First-principles data

Calculations on Mo₅Si₃ (space group I4/mcm) (W₅Si₃-type, (010)[001] shear, other stress components relaxed) with DFT (r2SCAN) yield a strain perpendicular to the slip plane at a shear strain of 1.4% of 0.0 %, a strain perpendicular to the slip plane at a shear strain of 3.5% of 0.0 %, a strain perpendicular to the slip plane at a shear strain of 7% of 0.2 %, a strain perpendicular to the slip plane at a shear strain of 10.5% of 0.4 %, a strain perpendicular to the slip plane at a shear strain of 14% of 0.6 % and a strain perpendicular to the slip plane at a shear strain of 17.5% of 0.8 %. With PBEsol (partly with r²SCAN force constants) + T-matrix and Boltzmann transport, we obtain for a Mn_In center in ZnInGaO₄ (space group R3m) (ordered cell, q = +1, 3 unpaired spins, no phonon-electron scattering, n_def = 1e20 cm⁻³, isotropic average) (remark: the same calculation in r2SCAN missed its lab check on dopants that give free carriers; leaves out scattering by the defect's spin or reorientation; the change in the bonds probably reaches beyond the atoms calculated; the real, disordered material conducts heat much less well) a LTC at 300 K with the defect modelled solely by its mass difference ΔM of 21.8 W/m·K. Calculations on the reaction H2* → 2 H* on Al-terminated γ-TiAl(110) precovered with 8.8 H per nm² (in-plane cell area 1.37 nm²) with RPBE//rev-vdW-DF2 yield a barrier height from the adsorbed reactant to the transition state of 1.09 eV, a reverse barrier referenced to the products adsorbed separately of 1.30 eV, an apparent activation barrier, referenced to the gas-phase reactant of 0.94 eV and an E_TS(covered) − E_TS(clean), both relative to the gas phase of -0.10 eV. Calculations on a surface Hf atom (bonded to 7 O, and to N of the adsorbate; 1.9 Å below the adsorbate-free surface's top heavy atom) beside reacted W(NtBu)2(NMe2)2 (turned into C12H31N4OW (with OH from the slab, on Hf and O)) on hydroxylated (-111) face of monoclinic-phase HfO₂ bearing 2.3 terminal and 2.3 bridging OH groups per square nanometer (surface concentration Γ = 0.57 nm⁻²) with HSE06 ΔSCF on r²SCAN+rVV10 geometries (remark: its lab check passed, but had no case like this; its calibration, in a metal, may not carry over; other products may be lower; less sure for a transition metal in a compound) yield a Hf 4f7/2 binding energy (referenced to the vacuum level of the adsorbate-free surface, calibrated to one measured line) of 21.48 eV. With PBEsol on HSE06 geometries, we obtain for an Os_Mg center in MgO (charge +3, spin 3/2, about Oh symmetry, nucleus: Mg with 6 O at 2.03 to 2.18 Å, 3.06 Å from the atom with the most spin, mean of 12 alike) a C_Q(²⁵Mg) of -3.10 MHz and an atomic spin population (Voronoi partitioning) of 0.005 electrons. Calculations on a C atom (bonded to 3 H and Si; one of 3 alike) of intact adsorbed SiMe3(OMe) on bare monoclinic ZrO2(-111) (coverage 0.75 per nm²) with r²SCAN+rVV10 (remark: at best metastable, as a reacted form is lower) yield an internuclear distance of the carbon-hydrogen bond of 1.09 Å, an internuclear distance of the carbon-silicon bond of 1.86 Å and a perpendicular height above the outermost heavy atom of the adsorbate-free substrate of 3.8 Å. With DFT (r2SCAN), we obtain for an In atom (bonded to 5 O; to 6 O without the defect; 2.34 Å from the defect) at an O vacancy (charge +2; the missing O was bonded to 4 In; nearest metals In at 2.0 Å, In at 2.3 Å, In at 2.3 Å, In at 2.4 Å and Ga at 3.8 Å) in a-InGaZnO (In:Ga:Zn = 2:3:1) (remark: not checked against measurements; a learned potential made the glass; includes a lasting rearrangement of the glass; without the cell's charged background, about 0.2 eV higher per unit of positive charge; with the core hole its sign may differ) an initial-state ΔBE(In 1s) vs. the In mean in the defect-free film of 0.20 eV and an In 1s BE shift (initial state only, same atom, defective minus pristine) of 0.20 eV. Calculations on the P_Si–F_O complex in zircon-type HfSiO₄ (charge -1, spin 1/2, about C1 symmetry, nucleus: Si with 4 O at 1.66 to 1.74 Å and 1 P at 2.45 Å, 2.45 Å from the atom with the most spin) with hybrid DFT (HSE06) (remark: this charge is never the stable one; the isotropic part lacks core polarization) yield a ²⁹Si isotropic hf coupling (A_xx + A_yy + A_zz)/3 of -34.9 MHz and an anisotropic ²⁹Si hyperfine constant b (A∥ = a + 2b) of -4.22 MHz. Calculations on a Ga atom (bonded to 4 O at 1.81 to 1.85 Å) in a-InGaZnO (In:Ga:Zn = 1:4:1) (quenched sample no. 8, free of defects) with DFT (r2SCAN) (remark: such values missed their lab check; a learned potential made the glass) yield a ⁷¹Ga quadrupole coupling constant (C_Q) of 14.0 MHz and a η (EFG) of 0.57. With binary-encounter-Bethe (BEB) theory on G0W0 levels//ωB97X-D3(BJ), we obtain for gaseous SiPh (name: phenylsilicon) (remark: not checked against measurements) an electron-impact total ionization cross section (TICS) at 8 eV of 0.244 Å², an electron-impact total ionization cross section (TICS) at 10 eV of 0.949 Å², an electron-impact total ionization cross section (TICS) at 12 eV of 2.33 Å², an electron-impact total ionization cross section (TICS) at 15 eV of 4.59 Å², an electron-impact total ionization cross section (TICS) at 20 eV of 8.53 Å² and an electron-impact total ionization cross section (TICS) at 30 eV of 13.9 Å². Calculations on an In atom (bonded to 6 O; 2.10 Å from the defect) at an O vacancy (charge +2; the missing O was bonded to 3 In and 1 Ga; nearest metals In at 2.1 Å, Ga at 2.4 Å, In at 2.5 Å, In at 2.7 Å and Ga at 3.3 Å) in amorphous In-Ga oxide (In:Ga = 3:1) with HSE06 on r²SCAN geometries (remark: such values missed their lab check, which had only other elements; a learned potential made the glass) yield a nuclear quadrupole interaction constant C_Q(¹¹⁵In) of 82 MHz. With rev-vdW-DF2//r²SCAN+rVV10, we obtain for the etch step *Ni + *Cl → NiCl(g) (the Ni is an adatom, and takes Cl from the terrace) on Ni(111) at a terrace loading of 1.2 Cl/nm² (surface area of 0.83 nm² per cell) (remark: not checked against measurements) an E_rxn to the adsorbed product state of 0.08 eV and a ΔE_r to the lowest-energy adsorbed product found of -0.06 eV. With r²SCAN+rVV10//rev-vdW-DF2, we obtain for CH₃F on Al-terminated D0₂₃-ZrAl₃(110) (remark: the same calculation in rev-vdW-DF2 missed its lab check on binding energies) a harmonic Gibbs free energy of adsorption at 10 Pa and 200 °C of 0.69 eV, a harmonic Gibbs free energy of adsorption at 10 Pa and 300 °C of 0.89 eV and a harmonic Gibbs free energy of adsorption at 10 Pa and 400 °C of 1.09 eV. With transition-state theory on r²SCAN+rVV10, we obtain for a single Al adatom at a triangular-microfacet step edge (B step) on the (111) face of Au (remark: this method missed its lab check on barriers; the adatom is metastable, as it's lower once it enters or rearranges the surface) a single-path rate of terrace migration by hopping at 25 °C of 7.6e+10 s⁻¹ and a single-path rate of terrace migration by hopping at 100 °C of 1.7e+11 s⁻¹. Calculations on a Ba_Ga center in beta-Ga₂O₃ (space group C2/m) (Ga tetrahedral site, q = -1, defect density 1e20 cm⁻³, without phonon–carrier scattering) with r²SCAN + T-matrix and Boltzmann transport (remark: this method missed its lab check on dopants that give free carriers; the defect's scattering is probably a little low) yield a mean phonon-defect scattering rate τ⁻¹ at a frequency of 1.5 THz of 73 ns⁻¹, a mean phonon-defect scattering rate τ⁻¹ at a frequency of 2 THz of 280 ns⁻¹, a mean phonon-defect scattering rate τ⁻¹ at a frequency of 3 THz of 120 ns⁻¹, a mean phonon-defect scattering rate τ⁻¹ at a frequency of 4 THz of 150 ns⁻¹ and a mean phonon-defect scattering rate τ⁻¹ at a frequency of 6 THz of 120 ns⁻¹. Calculations on the aqueous cleavage of the Si-N bond of Si(SiH3)3-NHSiH3 (a cluster model of silicon-rich nitride) by F⁻ (3 added explicit waters, c(etchant) = 1 mol/L, along the associative path) with r²SCAN-D4/SMD//B3LYP-D4 (remark: this method missed its lab check; the change with temperature is unreliable; the vibrations don't confirm a saddle; ωB97M-V's Si-N barriers are far below those from measured etch rates) yield a log10 of the reaction rate per bond in 1/s from the Eyring equation at 80 °C with 1 M etchant of 0.4.